DFT results

Crystal  Space group  System  Method  Remark  Result
cubic In4AsP3  P-43m, #215  Fe at an interstitial site, ordered alloy  r2SCAN+rVV10 with HSE06 band edges  a lower state may be missing; less sure for a partly filled d or f shell  double donor level (+2/+1) above Ev 0.51 eV; double donor level (+2/+1) below Ec 0.64 eV
B-Nb2O5  C2/c, #15  Rh-on-Nb substitution  r2SCAN with HSE06 band edges  less sure for a partly filled d or f shell; a charge may not be stable; the host's gap is unsure  acceptor level (0/-1) above Ev 2.00 eV; acceptor level (0/-1) below Ec 2.06 eV; double acceptor level (-1/-2) above Ev 2.15 eV; double acceptor level (-1/-2) below Ec 1.91 eV
beta-Si3N4  -  defect pair of a Si antisite on the N site and a B-on-Si substitution, N site with Si coordination number 3 and average bond distance 1.73 Å, supercell moment 1 μB for charge +1, 0 μB for charge 0  HISS  the same atoms are lower as another defect; this method missed its lab check  donor level (+1/0) above Ev 2.13 eV; donor level (+1/0) below Ec 4.49 eV
antimonselite (Sb2Se3)  -  Rh-on-Sb substitution, at the 4c position, 5 × Se at ⟨d⟩ = 2.84 Å  DD-RSH-CAM  less sure for a partly filled d or f shell; a charge may not be stable  transition level (-1/-4) above Ev 1.28 eV; transition level (-1/-4) below Ec 0.09 eV